First-principles data

Fe$_2$Pd$_3$Ni, thin film exposing the (100) face, about 12 Å thick ({112} on the underlying tetragonal axes), with Co for the outermost Fe by HSE06 -> magnetic moment per atom 1.32 μ_B/atom
NbMnCoGa, thin film exposing the (110) face, about 10 Å thick, with Fe for the outermost Co by PBEsol -> magnetic moment per atom 0.40 μ_B/atom
RbCrCl3 (C2/c) by PBEsol (remark: not the ground state) -> magnetic moment per atom 0.80 μ_B/atom
CoPt2O6 (P-31m), (11-20) surface, 10.2 Å film by r2SCAN -> magnetic moment per atom 0.45 μ_B/atom